DFT results

HSE06+rVV10 on r2SCAN+rVV10 geometries predicts that single Ni atom on free-standing monolayer 1H-MoTe₂ with a single Mo vacancy (remark: the same calculation in r2SCAN+rVV10 missed its lab check) has an Eb at the lowest-energy site, relative to the free atom (positive = bound) of 5.80 eV and a penetration transition-state energy vs. free atom of -5.56 eV. DD-PBE0 on HSE06 geometries gives a vacant Zn site adjacent to antisite Ga on the Zn sublattice in InGaZnO₄ in #10 (spin-1/2 centre with charge 0 and pseudo-Cs symmetry, Ga/Zn row-ordered structure) (remark: this charge is never the stable one) a net unpaired spin on all gallium atoms combined of 0.00 electrons, a net unpaired spin on all indium atoms combined of -0.02 electrons, a net unpaired spin on all oxygen atoms combined of 1.02 electrons and a net unpaired spin on all zinc atoms combined of 0.00 electrons. optB88-vdW//r2SCAN+rVV10 gives the reaction [C2H3O2]* + Ru(tmm)(CO)3 → [C2H3O2]Ru(tmm)(CO)2* + CO (Ru(tmm)(CO)3 = tricarbonyl(trimethylenemethane)ruthenium) at a full inhibitor layer of acetic acid (bound by AcOH + NH2* → C2H3O2* + NH3; 4.3 per nm²) on amorphous Si3N4 with 4.3 NH2 and 4.3 NH per nm² (1.16 nm² cell) (remark: not checked against measurements; an unconfirmed saddle; its edge-sharing tetrahedra may be unusually reactive; one patch of a glass that a learned potential made; the slab has a lower form) an ETS relative to the separated reactants of 1.05 eV and a barrier height measured from the adsorbed state of 1.87 eV. r2SCAN + Boltzmann transport with a constant relaxation time gives BaMg2Ge2 in I4/mmm (r2SCAN structure) (remark: this method missed its lab check on Hall coefficients for a constant mean free path; the mean Hall coefficient's sign depends on the scattering that is assumed) an ordinary Hall coefficient R0 at 295 K in a weak field parallel to a (negative for electron-like carriers) of 11.5 ×10⁻¹⁰ m³/C, a low-field ordinary Hall coefficient RH at 295 K for B ∥ c of 12.1 ×10⁻¹⁰ m³/C and an ordinary Hall coefficient R0 in the weak-field limit at 295 K, averaged over directions (negative for electron-like carriers) of 11.7 ×10⁻¹⁰ m³/C. r2SCAN + Boltzmann transport with a constant mean free path predicts that Li₄RhH₅ in #139 (after r2SCAN structural relaxation) (remark: this method missed its lab check) has a 1/(e·abs(mean RH)) at 295 K of 2.93 ×10²² cm⁻³ and a Hall mobility at 295 K divided by the mean free path in nm of 1.17 cm² V⁻¹ s⁻¹. r2SCAN on HSE06 geometries predicts that a Cr substitutional in diamond cubic Si in #227 (charge 0, spin 1, about Td symmetry, nucleus: Si with 3 Si at 2.35 Å and 1 Cr at 2.44 Å, 2.44 Å from the atom with the most spin, mean of 4 alike) (remark: may be spin-contaminated) has a Voronoi spin population of the atom of -0.154 electrons. DFT-r2SCAN gives an O atom (bonded to 3 Ga at 1.84 to 1.88 Å) (the higher in coupling of 2 such) in amorphous Ga-Zn oxide (Ga:Zn = 5:1) (defect-free, quenched sample 1) (remark: such values missed their lab check; a learned potential made the glass) a C_Q (e²qQ/h) of ¹⁷O of 6.28 MHz and an electric field gradient asymmetry parameter of 0.18. a collision-limit estimate on r2SCAN-D4//PBE0-D3(BJ) predicts that the gas-phase reaction PF3 → PF2 + F (remark: not checked against measurements) has a log10 of the upper limit to the high-pressure-limit rate constant (s⁻¹) at 200 °C of -41.5, a log10 of the upper limit to the high-pressure-limit rate constant (s⁻¹) at 300 °C of -31.2 and a log10 of the upper limit to the high-pressure-limit rate constant (s⁻¹) at 400 °C of -23.9. HSE06 on r2SCAN geometries predicts that Si-site Sc at the (111) ESF in SiC in #216 (charge state -1) (remark: not checked against measurements) has a dopant segregation energy at the site closest to the fault plane, taken from the side of the polar fault with the lower dopant energy, negative values meaning segregation is favored of -0.168 eV. scalar-relativistic MP2 predicts that a single gas-phase pair of neutral Li and Au atoms (energy: CM frame, scattering: classical, potential: repulsive part, state: lowest found) (remark: not checked against measurements) has a diffusion cross-section Q⁽¹⁾ at E = 100 eV of 2.20 Å², a diffusion cross-section Q⁽¹⁾ at E = 300 eV of 1.19 Å², a diffusion cross-section Q⁽¹⁾ at E = 1000 eV of 0.542 Å² and a diffusion cross-section Q⁽¹⁾ at E = 3000 eV of 0.230 Å². DFT-r2SCAN predicts that the 12 Ga atoms in non-crystalline Ga-Zn oxide of metal composition Ga:Zn = 1:5 (pristine structure from quench run 2) (remark: not checked against measurements; a learned potential made the glass) has an initial-state Ga 1s core-level shift (CLS) from the mean binding energy of all Ga sites, averaged over the 12 with 4 O nearest neighbours of 0.00 eV. DFT-r2SCAN gives AlN in the B4 (wurtzite) structure ((0001) growth plane, -1% biaxial strain) (remark: not checked against measurements) a √(C33^D/ρ) of 11.44 km s⁻¹. r2SCAN-D4//ωB97X-D3(BJ) predicts that the gas-phase dissociative ionization e⁻ + BCl2(OEt) → BCl2 + OEt⁺ (rearranged) + 2 e⁻ (remark: not checked against measurements) has a thermodynamic energy threshold E_thr at 0 K of 11.87 eV. ωB97M-V//ωB97X-D3(BJ) gives the gas-phase dissociation BiPh3⁺ → BiPh2⁺ + Ph (remark: not checked against measurements) a D(0 K) of 1.79 eV. r2SCAN-D4//ωB97X-D3(BJ) predicts that the dipolar dissociation (DD) channel e⁻ + FeOBr₂ → O⁻ + [FeBr₂]⁺ + e⁻ (gas phase) (remark: not checked against measurements) has a thermodynamic energy threshold E_thr at 0 K of 11.06 eV. DFT-r2SCAN gives a single Li interstitial in H-free a-SiOC containing 9% C (charge state +1, averaged over the lowest-energy site in each cell) (remark: the glass is a bond-switching model) a Li Bader charge of 0.92 e and a total magnetic moment of 0 Bohr magnetons. rev-vdW-DF2 predicts that the CCHCH₂CC adsorbate on Ir(111) has a net adsorbate charge (Bader partitioning of the electron density) of -0.71 e, a work function shift on adsorption at 1 adsorbate per 1.03 nm² of -0.81 eV and a wavenumber of the stiffest harmonic adsorbate mode of 3035 1/cm. RPBE on r2SCAN+rVV10 geometries gives one niobium atom on a suspended hexagonal BN single layer with one nitrogen monovacancy (remark: not checked against measurements; a trap on the path costs more to leave) a through-sheet diffusion barrier from above, starting at the landing site of 2.75 eV and a through-layer migration barrier for an atom landing on the lower face, relative to its landing site of 2.75 eV. binary-encounter-Bethe (BEB) theory on Hartree-Fock orbitals with an ωB97M-V threshold predicts that gaseous ZrCpF (name: (cyclopentadienyl)fluorozirconium) (remark: not checked against measurements; Hartree-Fock's electronic state may differ from DFT's) has a total electron-impact ionization cross section at 8 eV of 0.590 Å², a total electron-impact ionization cross section at 10 eV of 1.38 Å², a total electron-impact ionization cross section at 12 eV of 2.58 Å², a total electron-impact ionization cross section at 15 eV of 4.08 Å², a total electron-impact ionization cross section at 20 eV of 7.13 Å² and a total electron-impact ionization cross section at 30 eV of 11.6 Å². r2SCAN+rVV10 gives wurtzite AlN with Gd on 33.3% of the cation sites (stress-free, one quasi-random Al32Gd16N48 cell) (remark: not checked against measurements) a lattice parameter a of 3.350 Å and a unit-cell parameter c of 5.236 Å. r2SCAN+rVV10 gives RuO4 adsorbed on a full inhibitor layer of butylamine (bound by BuNH2 → C4H10N* + ½ H2; 6.1 per nm²), less one molecule per cell, on clean (111) surface of copper (1.48 nm² surface unit cell) a minimum O(molecule)–Cu(surface) distance of 1.93 Å, a h(Ru) of the precursor above the uppermost heavy atom of the unperturbed layer of -4.0 Å and a Q_Bader(adsorbate) of -1.86 e. DFT-r2SCAN predicts that interstitial oxygen in amorphous indium gallium zinc oxide (In:Ga:Zn = 2:1:3) (at a site where it rests at charge 0 as a peroxide ion, with O bonded to Zn at 1.99 Å, Zn at 2.01 Å, Zn at 2.41 Å, and O bonded to Zn at 2.05 Å, Zn at 2.18 Å, In at 2.27 Å, Fermi level at the conduction band minimum, against ½O2) (remark: a learned potential made the glass; not checked against measurements, and a related check on crystals missed; a single hole may be bound too weakly; one site in one model) has a defect formation energy E^f[X^q] for q = -1 of 0.36 eV. ωB97X-D3(BJ) gives the reactant complex of the gas-phase abstraction Mo(N(CH3)2)4 + H → Mo(CH3NCH2)(N(CH3)2)3 + H2 (doublet spin state) a C–H distance (bond broken in the reaction) of 1.10 Å, a MBO of the C–H bond that breaks in the reaction of 0.95, a hydrogen–hydrogen distance for the bond formed by the reaction of 2.03 Å and a bond order (Mayer) of the H-H bond created by the reaction of 0.00. optB88-vdW//rev-vdW-DF2 gives adsorbed Ta(CH₃O)₂N on ε-TaN(101̄1) (N termination) (remark: the same calculation in rev-vdW-DF2 missed its lab check) a formation energy with Ta(s), CH₄(g), H₂O(g), NH₃(g) and H₂(g) as reference species of -3.40 eV. r2SCAN ΔSCF on r2SCAN+rVV10 geometries gives a C atom (bonded to 3 H and C) of intact adsorbed EtCOOH on pristine ruthenium (0001) substrate (adsorbate coverage of 0.99 per nm²) (remark: its lab check passed, but had no case like this; the hole is probably overscreened in this small cell) a C 1s binding energy (referenced to the Fermi level, calibrated to one measured line) of 285.49 eV. PBEsol on rescaled r2SCAN geometries predicts that a free-standing 4.03 nm thick (111) film of Ag in Fm-3m (17 atomic layers, 300 K, current along [1-21]) (remark: not checked against measurements) has a ballistic conductance per unit width of 43.7 G₀/nm, a ballistic conductance per unit cross-sectional area of 0.851 ×10¹⁵ S/m², an area-normalized ballistic conductance relative to bulk of 0.961 and a conductivity relative to bulk at the same constant relaxation time of 0.934. r2SCAN-D4//ωB97X-D3(BJ) predicts that the vapor-phase ligand metathesis of Pt(CH₂CHCH₂)₂ with Al(CH₃)₃ giving Pt(CH₂CHCH₂)(CH₃) and Al(CH₂CHCH₂)(CH₃)₂ (remark: not checked against measurements; the saddle lies below the separated products) has a H(TS) − H(separated reactants) at 298 K on the singlet (S = 0) surface of 13.3 kJ mol⁻¹. DFT-r2SCAN gives an In atom (neighbours O at 2.05, 2.07, 2.09 and 2.11 Å; H at 1.93 Å; nearest metal Zn at 3.11 Å; 1.93 Å from the defect) at interstitial H (charge -1; as H on metal; nearest metals In at 1.9 Å, In at 2.3 Å, Zn at 2.6 Å, Zn at 2.9 Å and In at 3.2 Å) in non-crystalline In-Zn oxide of metal composition In:Zn = 5:1 (remark: such values missed their lab check, which had only other elements; a learned potential made the glass; usually not the lowest form at this charge) a ¹¹⁵In C_Q of 214 MHz and an electric field gradient asymmetry parameter of 0.36. RPBE predicts that MeSH adsorbed on bare Rh(111) (molecularly adsorbed at 1.01 per nm²) (remark: at best metastable, as a reacted form is lower in r2SCAN+rVV10) has a shortest bond length between an S atom of the adsorbate and an Rh atom of the surface of 2.28 Å. LAK ΔSCF on r2SCAN geometries predicts that a Ga atom (with a share of the trapped electrons; neighbours O at 1.83, 1.90 and 1.91 Å; nearest metal Ga at 2.46 Å; 1.74 Å from the defect) at an O vacancy holding one H (charge -1; as H on metal; the missing O was bonded to 2 Ga and 1 Zn; nearest metals Ga at 1.6 Å, Ga at 1.7 Å, Zn at 2.1 Å, Zn at 2.6 Å and Zn at 3.5 Å) in non-crystalline Ga-Zn oxide of metal composition Ga:Zn = 1:2 (remark: not checked against measurements; a learned potential made the glass; metals trap two of the electrons, and in HSE06 such forms are almost never as stable as charge +1; without the cell's charged background, about 0.2 eV higher per unit of positive charge) has a XPS chemical shift ΔEb of the Ga 2p level relative to its mean in the defect-free film of -0.64 eV. RPBE on rescaled r2SCAN geometries gives an unsupported (110) film with a thickness of 2.27 nm, made of WSi₂ in #139 (10-layer slab) a density of states at the Fermi level of 0.334 states/(eV atom). r2SCAN ΔSCF gives Ga incorporated on the Al sublattice adjacent to F incorporated on the O sublattice in alpha-Al₂O₃ in #167 (charge +1, atom: Ga with 5 O at 1.84 to 2.05 Å and 1 F at 2.27 Å, part of the defect) (remark: such values missed their lab check, which had only other elements) a Ga 2p XPS chemical shift vs. Ga on the Al site (q = 0) of 0.79 eV, a Ga 2p initial-state CLS vs. Ga_Al (q = 0) of 0.80 eV and a final-state screening term in ΔEB(Ga 2p) relative to Ga_Al(q = 0) of -0.01 eV.